Computed values

formula	system	theory	remark	isotropic 139La hyperfine splitting constant of the atom bearing the most spin density, in the +1 charge state [MHz]
oxygen vacancy near the a-La$_{2}$O$_{3}$/a-HfO$_{2}$ interface	4-coordinated site (all La) in amorphous La$_{2}$O$_{3}$, 4.9 Å away from interface 1	HSE06	one site in one model; this method missed its lab check	371.0